| Crystal | Symmetry | System | Method | Remark | Energy of formation [eV] |
|---|---|---|---|---|---|
| Ta6CN2 | P312 | neutral tantalum monovacancy, 27-atom cell, from the pure elements | DFT (PBEsol) | - | 3.86 |
| CuSrP | P63/mmc | neutral phosphorus monovacancy, 24-atom cell, from the pure elements | PET-OMat-S (machine-learned potential) | - | 3.58 |
| GaIn2Al2P5 | Pm | neutral aluminum antisite on the phosphorus site (site 6 of 10), 40-atom cell, from the pure elements | DFT (PBE) | - | 3.27 |
| Mo4Se3S5 | Cm | neutral selenium antisite on the molybdenum site (site 1 of 4), 24-atom cell, from the pure elements | PET-OMAD-S+D3(BJ) (machine-learned potential) | - | 5.34 |
| GaTh | Pnma | neutral thorium monovacancy (site 2 of 2), 32-atom cell, Ga-rich | DFT (PBEsol) | - | 2.35 |
| ZrS2 | P21/c | neutral interstitial zirconium, 24-atom cell, S-rich | DFT (PBEsol) | - | 3.27 |
| anti-CdI2-type CTa2 | - | neutral carbon monovacancy, 27-atom cell, C-rich | DFT (PBEsol) | - | 3.40 |
| AlZr2C MAX phase | - | neutral aluminum monovacancy, 32-atom cell, from the pure elements | MACE-MPA-0 (machine-learned potential) | - | 2.12 |
| Bi2Sb2Se3Te3 | - | neutral tellurium antisite on the selenium site (next to 3 Bi and 3 Sb) in a sheet, 20-atom cell, from the pure elements | DFT (PBE) | - | 0.34 |
| MgCd2ZnS4 | P3m1 | neutral Zn vacancy, under +0.5% of biaxial strain in the (0001) plane, 32-atom cell, from the pure elements | DFT (PBEsol) | - | 4.03 |
| SnGeO4 | Cmmm | neutral lithium in an interstitial position, 24-atom cell, from the pure elements | PBE+D3(BJ) | doubtful: it includes the strain energy of another functional's geometry | -0.57 |
| Ge3N4 | I-43d | neutral fluorine in an interstitial position, 28-atom cell, from the pure elements | SevenNet-l3i5 (machine-learned potential) | - | 1.03 |
| MoSi2C3 | P3m1 | neutral C vacancy (site 2 of 6), 48-atom cell, from the pure elements | PET-OMat-S (machine-learned potential) | - | 3.20 |
| Sc3In4GaBAl3N12 | P3 | neutral lithium in an interstitial position, 24-atom cell, from the pure elements | DFT (PBEsol) | - | 0.93 |
| TiSi3O8 | P2/m | neutral silicon monovacancy (site 1 of 2), 48-atom cell, from the pure elements | DFT (PBEsol) | - | 14.31 |
| AlIn4As5 | Cm | neutral indium monovacancy (site 2 of 4), 30-atom cell, from the pure elements | SCAN | doubtful: it includes the strain energy of another functional's geometry | 3.54 |
| ZnGaInO4 | R3m | neutral lithium in an interstitial position, 28-atom cell, from the pure elements | MACE-MPA-0 (machine-learned potential) | - | -0.36 |
| B-Ta2O5 | - | neutral interstitial oxygen, 28-atom cell, Ta-rich | DFT-LDA | doubtful: it includes the strain energy of another functional's geometry | 5.60 |
| InZnScO4 | R3m | neutral copper in an interstitial position, 28-atom cell, from the pure elements | optB88-vdW | doubtful: it includes the strain energy of another functional's geometry | 3.10 |
| beta-RuP4 | - | neutral phosphorus monovacancy (site 1 of 6), 30-atom cell, P-rich | DFT (PBEsol) | - | 3.53 |
| hcp Ag | P63/mmc | neutral Ag interstitial, 36-atom cell, from the pure elements | DFT (PBE) | doubtful: it includes the strain energy of another functional's geometry | 5.13 |
| Bi2LiKO6 | R3 | neutral lithium antisite on the bismuth site (site 2 of 2), 30-atom cell, from the pure elements | PET-OMat-S (machine-learned potential) | - | -0.05 |
| Pb2Rh | I4/mcm | neutral oxygen in an interstitial position, 24-atom cell, Rh-rich | SevenNet-l3i5 (machine-learned potential) | - | -1.24 |
| Hf3ZrO8 | P-42m | neutral Hf vacancy (site 2 of 2), 24-atom cell, from the pure elements | r2SCAN meta-GGA | - | 17.07 |